Task: estimate the PET-MAD (a learned potential) result for a Σ17(410) grain boundary in Mo with a vacancy at the tight site.
Answer: segregation energy per defect -2.53 eV, boundary energy 1.90 J/m² and excess volume 0.184 Å

Q: What does r²SCAN (our DFT code, unrelaxed) give for sample 1 of silicon contacted by amorphous Ti0.62Si0.38 with the Si atom at site 3 of plane 2 (adjacent to 1 Ti and 4 Si) replaced by C?
A: The segregation energy from the bulk is 0.0758 eV and the shift of the electron barrier is 0.0127 eV.

Q: What does HSE06 (our DFT code, free layers: 2, k points: 12, layers: 4) give for oxygen on Cu(111) at +6% strain?
A: The O adsorption energy at 1/4 ML is -1.42 eV, the O adsorption energy from 1/4 to 1/2 ML is -0.262 eV, the O adsorption energy from 1/2 to 1 ML is 1.29 eV and the change in work function at 1/4 ML is 1.14 eV.

Q: What does OrbMol (a learned potential, on PBE0 structures) give for H3Si-PH2 bond activation by insertion of SnHF?
A: The binding energy of the complex is 53.66 kJ/mol and the insertion barrier is 116.43 kJ/mol.

Task: estimate the PET-MAD (a learned potential) result for chemisorbed O on 1 ML of V on Rh-covered Ir(111) strained by +1%.
Answer: O adsorption energy at 1/4 ML -6.57 eV, O adsorption energy from 1/4 to 1/2 ML -6.22 eV, O adsorption energy from 1/2 to 1 ML -5.35 eV and upright O vibration at 1/4 ML 512 cm⁻¹

Q: What does PET-MAD (a learned potential, unrelaxed) give for sample 23 of the Si/amorphous Ti0.50Si0.50 junction with Si replaced by Ga at site 8 of the film (neighbour shell of 7 Ti and 2 Si)?
A: The segregation energy from the bulk is 0.234 eV.

Task: estimate the HSE06 (VASP) result for O on Ir(111) under +4% strain.
Answer: O adsorption energy at 1/4 ML -1.71 eV, O adsorption energy from 1/4 to 1/2 ML -1.07 eV, O adsorption energy from 1/2 to 1 ML -0.9 eV and change in work function at 1/4 ML 0.017 eV

Task: estimate the PET-MAD (a learned potential) result for B making the Si(0)-Si(+3)-O diffusion jump at the (110)-oriented Si/SiO2 boundary subjected to -6.0% strain (structural model A, entry no. 1: 2.33 Å Si-Si bond, 125° Si-O-Si angle).
Answer: energy change in the hop -1.11 eV and migration barrier 1.40 eV

Q: What does r²SCAN (VASP, relaxed) give for the indium dopant replacing silicon at site 1 of plane 1, next to 3 Ti, 2 Ge and 1 Si atoms, at the interface between Si0.5Ge0.5 and amorphous Ti0.62(Si,Ge)0.38 (sample 3)?
A: The segregation energy from the bulk is -1.09 eV, the shift of the electron barrier is -0.0227 eV and the volume added by the dopant is 7.97 Å³.

Q: What does r²SCAN (VASP, relaxed) give for sample 1 of the Si/amorphous Ti0.50Si0.50 junction with Si replaced by B at site 5 of the film (neighbour shell of 5 Ti and 3 Si)?
A: The segregation energy from the bulk is -0.369 eV, the shift of the electron barrier is -0.0181 eV and the volume added by the dopant is -6.78 Å³.

Task: estimate the PET-MAD (a learned potential) result for the Mo Σ5(310) grain boundary with O at interstitial site 1.
Answer: segregation energy per defect -2.05 eV and excess volume 0.346 Å

Task: estimate the HSE06 result for O migration along the O–Si⁴⁺–O path at the Si(110)/SiO2 interface (model B, around site 23, Si–O–Si angles 139° and 128°).
Answer: formation energy relative to the atom in crystalline Si 4.46 eV, energy change in the hop -0.246 eV and migration barrier 1.74 eV

Q: What does HSE06 (CP2K, on relaxed structures, arrangements: 3) give for Si migration along the Si³⁺–O–Si⁴⁺ path at the Si(001)/SiO2 interface at +3.0% strain (model B, crossing 1, ∠Si–O–Si = 123°)?
A: The formation energy relative to the atom in crystalline Si is 2.73 eV and the energy change in the hop is 0.315 eV.

Task: estimate the PET-MAD (a learned potential) result for atomic oxygen on the Rh(111) surface following a 30 L O2 exposure at 300 K.
Answer: adsorption energy of the last O atoms -2.03 eV and mean O adsorption energy -2.51 eV

Q: What does ωB97M-V (PySCF, def2-TZVPD) give for C2F4 leaving (H3C)3Si-CF2CF3?
A: The barrier is 2.461 eV and the reaction energy is 0.229 eV.

Q: What does OrbMol (a learned potential, on PBE0 structures) give for the reaction of HF and CH3OH with F3Si-OH?
A: The barrier is -0.237 eV and the reaction energy is -0.296 eV.

Task: estimate the PET-MAD (a learned potential) result for O2 on Ru(0001) covered by a single atomic layer of Pt (no coadsorbates).
Answer: O2 dissociation barrier 0.00 eV and O2 dissociative adsorption energy -2.75 eV

Task: estimate the PET-OMATPES (a learned potential) result for a Σ5(210) grain boundary in Co with Si in hole 1 and S for its tight atom, in a 2-fold cell.
Answer: segregation energy per defect -1.15 eV, boundary energy 0.178 J/m² and excess volume 0.973 Å

Task: estimate the r²SCAN (our DFT code, on a learned potential's structure) result for a GB in Ru with boundary plane (11-23).
Answer: specific resistance 0.6202 fΩ m²

Task: estimate the a tunnelling model on r²SCAN (VASP, relaxed) result for an atom of phosphorus inserted among 1 Ti, 2 Ge and 4 Si neighbours in a void of the amorphous Ti0.50(Si,Ge)0.50 contact film on Si0.5Ge0.5 (sample no. 14, site no. 1).
Answer: log10 of the contact resistivity in Ω cm² -9.00

Task: estimate the PET-MAD (a learned potential) result for a Σ7 twist (111) grain boundary in Cu with C in hole 1 and C in hole 2.
Answer: segregation energy per defect -0.111 eV, boundary energy 0.278 J/m² and excess volume 0.383 Å

Task: estimate the a tunnelling model on HSE06 + SOC result for As for Si in the film (site 5, with 7 Ti and 1 Si as neighbours) at a contact of amorphous Ti0.50Si0.50 on Si, sample 4.
Answer: log10 of the contact resistivity in Ω cm² -9.36

Task: estimate the r2SCAN result for the S-doped Cu Σ7(123) GB (interstitial positions 1 and 2 occupied).
Answer: segregation energy per defect -1.18 eV, excess volume 1.63 Å and specific resistance 1.506 fΩ m²

Task: estimate the PET-MAD (a learned potential) result for O on Ti(0001) under -2% strain.
Answer: O adsorption energy at 1/4 ML -7.03 eV, O adsorption energy from 1/4 to 1/2 ML -6.98 eV, O adsorption energy from 1/2 to 1 ML -6.24 eV and upright O vibration at 1/4 ML 495 cm⁻¹

Q: What does PET-MAD (a learned potential) give for atomic oxygen on the Ta monolayer supported on W/Mo(110) at a strain of +2%?
A: The O adsorption energy at 1/4 ML is -5.95 eV, the O adsorption energy from 1/4 to 1/2 ML is -5.67 eV, the O adsorption energy from 1/2 to 1 ML is -4.91 eV and the upright O vibration at 1/4 ML is 527 cm⁻¹.

Q: What does PET-MAD (a learned potential) give for the Ru (10-11) GB + B interstitial (site #1)?
A: The segregation energy per defect is -1.12 eV and the excess volume is 0.500 Å.

Q: What does r²SCAN (VASP, on a learned potential's structure, coarse mesh) give for a Σ11(113) grain boundary in Mo with C in hole 1 and S in hole 3 and its roomy atom taken out?
A: The segregation energy per defect is -1.16 eV and the boundary energy is 1.94 J/m².

Q: What does HSE06 give for Al hopping along O-Si⁴⁺-NH(for O) in amorphous SiO2, model A (around 79: Si-O-Si 137° and 138°) at -1.5% strain?
A: The energy change in the hop is 0.530 eV and the migration barrier is 1.88 eV.

Q: What does CCSD(T) (Psi4, jul-cc-pV(D+d)Z) give for the insertion of Al(NH2) into H3C-SiH3?
A: The insertion barrier is 171.69 kJ/mol and the reaction energy is -81.87 kJ/mol.

Q: What does PET-MAD (a learned potential) give for the Σ = 11 (332) boundary in molybdenum with O and S co-segregated to the large-volume and small-volume substitutional sites respectively?
A: The segregation energy per defect is -1.66 eV and the excess volume is 1.35 Å.

Task: estimate the the mean of r²SCAN and BEEF-vdW result for O on Os(0001) under -2% strain.
Answer: O adsorption energy at 1/4 ML -2.40 eV, O adsorption energy from 1/4 to 1/2 ML -1.99 eV, change in work function at 1/4 ML 0.05 eV, upright O vibration at 1/4 ML 527 cm⁻¹ and energy of swapping the top two layers under oxygen 0.00 eV/atom

Task: estimate the PET-MAD (a learned potential) result for the fluorine jump along Si⁰→Si³⁺→O in Si(110)/SiO2 interface model D (entry 13: Si-Si distance 2.41 Å, Si-O-Si angle 127°).
Answer: formation energy relative to the atom in crystalline Si -1.47 eV and migration barrier 2.52 eV